Calculated properties

Compound	Functional	Remark	Result
chromium(110) on top of indium oxide (011̄2) (corundum type)	r2SCAN+rVV10	this method failed a lab check: a work of adhesion's change between two substrates	work of interfacial separation per unit area 3.04 J/m^2; work of adhesion (capped at twice the metal surface energy) 3.04 J/m^2; contact angle 91.7 deg
Fm3̄m copper(111) on Cmcm SrSn(010)	r2SCAN+rVV10	-	interface separation energy 1.52 J/m^2; smallest cross-interface atomic separation 2.67 Å; ΔΦ (Cu relative to SrSn) 2.78 eV
P6₃/mmc boron nitride (0001) on P6₃mc cadmium sulfide (112̄0)	r2SCAN+rVV10	-	interface separation energy 0.249 J/m^2; smallest cross-interface atomic separation 3.25 Å; interface dipole -0.230 eV
Cmce Ba₅Sb₄(100) on Fm3̄m sodium chloride (100)	r2SCAN+rVV10	-	interface separation energy 0.325 J/m^2; smallest cross-interface atomic separation 3.08 Å; interface dipole 1.25 eV
P6₄22 tantalum disilicide (101̄0) on P2₁/m vanadium pentoxide (001)	r2SCAN+rVV10	this method failed a lab check: work of separation	interface separation energy 2.53 J/m^2
P3̄m1 titanium ditelluride (0001) on R3̄m bismuth telluride (0001)	r2SCAN+rVV10	this method failed a lab check: work of separation	interface separation energy 0.253 J/m^2
two-layer AuBr	r2SCAN+rVV10	-	separation work 0.254 J/m^2; shear stiffness 17.7 GPa/nm; vertical separation Δz from the lower layer's top atom to the upper layer's bottom atom 2.35 Å
P6₃/mmc zinc(0001) on Fm3̄m rubidium selenide (111)	r2SCAN+rVV10	this method failed a lab check: work of separation	interface separation energy 0.368 J/m^2